* cation-deficient wurtzite Al0.75Sc0.25N with 2.08% of cation sites vacant to compensate Si on 6.25% of cation sites, (0001) film, biaxial strain ε = -2%, one quasi-random cation arrangement in an Al32Sc12Si3N48 cell: r2SCAN+rVV10 average Born effective charge of N perpendicular to the c axis -2.70 e, mean Born effective charge of nitrogen parallel to the c axis -2.83 e
* wurtzite GaN with Sr on 25% of the cation sites and Zr on 25% of the cation sites, stress-free, one quasi-random Ga24Sr12Zr12N48 cell: r2SCAN+rVV10 average Born effective charge of N perpendicular to the c axis -2.95 e, mean Born effective charge of nitrogen parallel to the c axis -3.02 e
* wurtzite AlN co-doped with Zn (16.7% of cation sites) and Ti (16.7% of cation sites), (0001) film, biaxial strain ε = 0%, one quasi-random cation arrangement in an Al32Zn8Ti8N48 cell: r2SCAN+rVV10 average Born effective charge of N perpendicular to the c axis -2.67 e, mean Born effective charge of nitrogen parallel to the c axis -2.85 e
* wurtzite GaN co-doped with Mg (8.33% of cation sites) and Ti (8.33% of cation sites), (0001) film, biaxial strain ε = 0%, one quasi-random cation arrangement in a Ga40Mg4Ti4N48 cell: r2SCAN+rVV10 average Born effective charge of N perpendicular to the c axis -2.67 e, mean Born effective charge of nitrogen parallel to the c axis -2.84 e
* wz-Ga0.75Sc0.25N with a cation-site Gd concentration of 8.33%, σ = 0, single SQS configuration, Ga32Sc12Gd4N48: r2SCAN+rVV10 average Born effective charge of N perpendicular to the c axis -2.84 e, mean Born effective charge of nitrogen parallel to the c axis -2.99 e
* wurtzite GaN co-doped with Mg (4.17% of cation sites) and Ge (4.17% of cation sites), σ = 0, single SQS configuration, Ga44Mg2Ge2N48: r2SCAN+rVV10 average Born effective charge of N perpendicular to the c axis -2.62 e, mean Born effective charge of nitrogen parallel to the c axis -2.75 e
* wurtzite GaN co-doped with Ca (8.33% of cation sites) and Ta (4.17% of cation sites), σ = 0, single SQS configuration, Ga42Ca4Ta2N48: r2SCAN+rVV10 average Born effective charge of N perpendicular to the c axis -2.67 e, mean Born effective charge of nitrogen parallel to the c axis -2.81 e
* wurtzite AlN co-doped with Ca (8.33% of cation sites) and Ti (8.33% of cation sites), (0001) film, biaxial strain ε = +1%, one quasi-random cation arrangement in an Al40Ca4Ti4N48 cell: r2SCAN+rVV10 average Born effective charge of N perpendicular to the c axis -2.63 e, mean Born effective charge of nitrogen parallel to the c axis -2.81 e
* wurtzite GaN with Mg on 25% of the cation sites and Ta on 12.5% of the cation sites, stress-free, one quasi-random Ga30Mg12Ta6N48 cell: r2SCAN+rVV10 average Born effective charge of N perpendicular to the c axis -2.64 e, mean Born effective charge of nitrogen parallel to the c axis -2.79 e
* wurtzite GaN co-doped with Be (12.5% of cation sites) and Hf (12.5% of cation sites), σ = 0, single SQS configuration, Ga36Be6Hf6N48: r2SCAN+rVV10 average Born effective charge of N perpendicular to the c axis -2.67 e, mean Born effective charge of nitrogen parallel to the c axis -2.87 e
* wurtzite GaN with Mg on 8.33% of the cation sites and Ge on 8.33% of the cation sites, stress-free, one quasi-random Ga40Mg4Ge4N48 cell: r2SCAN+rVV10 average Born effective charge of N perpendicular to the c axis -2.61 e, mean Born effective charge of nitrogen parallel to the c axis -2.73 e
* wurtzite AlN with Zn on 8.33% of the cation sites and Ti on 8.33% of the cation sites, (0001) film at -2% biaxial strain, one quasi-random Al40Zn4Ti4N48 cell: r2SCAN+rVV10 average Born effective charge of N perpendicular to the c axis -2.59 e, mean Born effective charge of nitrogen parallel to the c axis -2.78 e
* wurtzite AlN co-doped with Zn (16.7% of cation sites) and Si (16.7% of cation sites), (0001) film, biaxial strain ε = +2%, one quasi-random cation arrangement in an Al32Zn8Si8N48 cell: r2SCAN+rVV10 average Born effective charge of N perpendicular to the c axis -2.56 e, mean Born effective charge of nitrogen parallel to the c axis -2.70 e
* wurtzite AlN with Zn on 4.17% of the cation sites and Hf on 4.17% of the cation sites, stress-free, one quasi-random Al44Zn2Hf2N48 cell: r2SCAN+rVV10 average Born effective charge of N perpendicular to the c axis -2.56 e, mean Born effective charge of nitrogen parallel to the c axis -2.73 e
* wurtzite GaN co-doped with Mg (12.5% of cation sites) and Mo (4.17% of cation sites), σ = 0, single SQS configuration, Ga40Mg6Mo2N48: r2SCAN+rVV10 average Born effective charge of N perpendicular to the c axis -2.62 e, mean Born effective charge of nitrogen parallel to the c axis -2.78 e
* wurtzite GaN co-doped with Ca (33.3% of cation sites) and Ta (16.7% of cation sites), σ = 0, single SQS configuration, Ga24Ca16Ta8N48: r2SCAN+rVV10 average Born effective charge of N perpendicular to the c axis -2.77 e, mean Born effective charge of nitrogen parallel to the c axis -2.80 e